Computed values

Q: What does r²SCAN give for Ag in Fm-3m (in shear on (110) along [1-10], other stresses relaxed)?
A: The relative volume change at 17.5% shear strain is 0.5 % and the relative volume change at 21% shear strain is 0.6 %.

Task: estimate the r²SCAN result for wurtzite GaN doped with 16.7% Dy on the cation sites (stress-free, one quasi-random Ga40Dy8N48 cell) (remark: not checked against measurements).
Answer: open-circuit LA velocity along c, v_L^D 6.69 km s⁻¹

Task: estimate the PBEsol Born charges result for the cell's unreacted O-H bonds (4, held in place) around the step O-H* + SiMe2(NMe2)2 → O-SiMe(NMe2)2* + CH4 on α-cristobalite SiO2(101) surface with 4.9 single silanol groups per nm² (1.6 nm² cell) (remark: not checked against measurements; the product may have lower forms; rough, from few k-points).
Answer: ΣI_IR of their stretches (after the step, E ∥ surface normal) 18 km/mol

Q: What does r2SCAN + transition-state theory with r2SCAN vibrations give for NiSi in Pnma (0.2 at.% excess Ni) (remark: this method missed its lab check on diffusion in compounds; a lower path may exist)?
A: The -d ln D/d(1/k_BT) at 300 °C, D being the net-transport (not tracer) diffusivity of Ni along b is 1.24 eV, the log₁₀(D_b / cm² s⁻¹) for net Ni transport at 100 °C (non-tracer) is -23.3, the log₁₀(D_b / cm² s⁻¹) for net Ni transport at 300 °C (non-tracer) is -17.4, the log₁₀(D_b / cm² s⁻¹) for net Ni transport at 400 °C (non-tracer) is -15.8, the pre-exponential D_0 for net mass transport of Ni along [010], non-tracer is 3e-07 cm²/s and the activation volume for net-transport (non-tracer) diffusion of Ni along the b axis is 0.76 atomic volumes.